{"compound": "Mo((CH3)3CN)(N(CH3)2)2 adsorbed on Mo(321)", "method": "rev-vdW-DF2", "nearest-neighbor distance from adsorbate Mo to surface Mo [Å]": 2.63, "smallest bond length between N of the adsorbate and Mo of the surface [Å]": 2.08, "maximum C–C bond distance in the adsorbate [Å]": 1.54, "d_max(Mo-N) within the adsorbate [Å]": 2.20, "d_max(C-N) within the adsorbate [Å]": 1.50}